Simulation summary

Compound & Symmetry & System & Theory & Distance between the Al-Al neighbours that the load stretches most (at 10% compressive strain) [Å] & Distance between the Al-Al neighbours that the load stretches most (at 12% compressive strain) [Å] \\
\hline
Al & No. 225 & compression ∥ [110], all other σ$_{ij}$ = 0 & r2SCAN & 2.892 & 2.907 \\